Calculated properties

formula; symmetry; case; theory; remark; result
Ba₂Pd₂SeS₃; Pm, no. 6; -; r²SCAN; -; "average nearest-neighbor distance around S (CN = 2) 2.370 Å; average nearest-neighbor distance around Se (CN = 2) 2.494 Å"
Sn₄GeS₄Se₆; P3m1, no. 156; neutral Se-on-Sn antisite defect (site 2 of 4), relative to the pure elements, supercell of 45 atoms; MS-PBEl; doubtful: it includes the strain energy of another functional's geometry; formation energy 1.60 eV
MnB; Cmcm; Cu substituting for Mn, 1 in 12; HISS; doubtful: it relaxed to a cell whose proportions differ from the given one's by over 8%; "N(E) within ~0.4 eV of EF 0.186 states/eV per atom; spin polarisation near the Fermi level -9.33 %; total magnetization of the cell 42.32 μB; maximum site-projected spin moment 3.996 μB"
HfTi₃Cr₃N₇; I4mm, no. 107; -; PBEsol; not the ground state; "elastic stiffness c13 118.4 GPa; elastic stiffness c33 614.8 GPa; elastic stiffness c44 123.8 GPa; maximum site-projected spin moment 2.208 μB; νH 0.246"
NbCo₂B₂; Cmc2₁, no. 36; -; r²SCAN; -; N(E) within ~0.2 eV of EF 0.694 states/eV per atom
LaY₃S₆; P2₁/m, no. 11; (010) surface plane, 6.0 Å thick film; SG4; -; ionization potential (IP) 5.70 eV
BaFeRhAs₂; I4̄m2, no. 119; -; r2SCAN+rVV10; -; cell volume per atom 20.3 Å³/atom
Cu₂HgGeSe₂Te₂; Fmm2, no. 42; (110) surface plane, 8.9 Å thick film; PBEsol; -; CBM depth below vacuum 4.74 eV
Sc₂In₃GaN₆; C2/m, no. 12; -; PBEsol; -; ΔHf -0.56 eV atom⁻¹
TaWCr₂; Fm3̄m, no. 225; -; PBEsol; -; softest optical mode frequency at q = 0 (negative if unstable) 177.8 1/cm
NbRu₄CuAl₄; Amm2, no. 38; neutral Al vacancy (next to 2 Cu and 6 Ru), relative to the pure elements, supercell of 40 atoms; PBEsol; -; formation energy 3.29 eV
dizirconium silicide; I4/mmm, no. 139; (001) surface plane, 7.6 Å thick film; r²SCAN; -; N(E) within ~0.2 eV of EF 1.104 states/eV per atom
TaW₂Mo₈; C2/m, no. 12; (001) surface plane, 17.8 Å thick film; PET-MAD-S 1.6 (machine-learned potential); -; E_surf 3.48 J m⁻²
CsCuC₂; P4₂/mmc, no. 131; neutral Cu vacancy, cell size N_atoms = 32; HSE06; doubtful: differences from other cells or methods may come from unequal k-meshes, smearings or other settings; maximum site-projected spin moment 0.187 μB
B8 aluminum arsenide; -; Cd substitutional on Al, substitution level 1/24; PBEsol; -; substitutional energy 1.09 eV
Cu₃Ta₂O₈; P1̄, no. 2; -; AM05; not the ground state; net magnetization 0.13 μB per atom